crystal & space group & case & method & remark & result & experimental value \\
\hline
Hg$_4$CdMgTe$_6$ & P3m1 & +1% equibiaxial strain in (0001) & DFT (r2SCAN) & - & energy relative to the unstrained structure 1.592 meV per atom; mean biaxial stress (tension positive) 0.703 GPa & - \\
ordered Sn$_{0.25}$Si$_{0.75}$O$_2$ & Pmmm & - & rev-vdW-DF2 & doubtful: it includes the strain energy of another functional's geometry & formation enthalpy -2.43 eV atom⁻¹ & - \\
Be$_3$PbTeSSe$_2$ & Cm & - & DFT (PBEsol) & doubtful & directional harmonic mean hole mass ⟨1/m$_h$*⟩⁻¹ 0.544 mₑ & - \\
Mo$_3$TaSe$_7$Te & P3m1 & - & rVV10 & without LO-TO splitting & highest-frequency Γ mode without LO–TO splitting 319 1/cm & - \\
LaNiN & P42/mmc & - & BEEF-vdW & - & cell volume per atom 16.9 Å3/atom & - \\
rhombohedral NbLiO$_3$ & R3c & +1% equibiaxial strain in (0001) & DFT (r2SCAN) & - & lowest ω$_{opt}$(Γ) (< 0 if imaginary) 150.9 1/cm; κ$_l$,avg (300 K) 3.702 W m⁻¹ K⁻¹; κ$_{ph}$(300 K) perpendicular to the c axis 3.278 W m⁻¹ K⁻¹; κ$_{ph}$ ∥ c at room temperature 4.551 W m⁻¹ K⁻¹; isotopically pure lattice thermal conductivity κ$_{pure}$ at room temperature, averaged over x, y and z 3.707 W m⁻¹ K⁻¹ & unstrained NbLiO3 (R3c): thermal conductivity 4.6 W/(m K), thermal conductivity 4.5 W/(m K) (single crystal, in the basal plane, 300 K), thermal conductivity 4.4 W/(m K) (single crystal, along c, 300 K) \\
SrAg$_2$GeCl$_6$ & R3 & - & r2SCAN+rVV10+SOC & doubtful & directional harmonic mean hole mass ⟨1/m$_h$*⟩⁻¹ 1.978 mₑ & - \\
LaCaS$_2$ & P4/mmm & - & TM & - & formation enthalpy -2.25 eV atom⁻¹ & - \\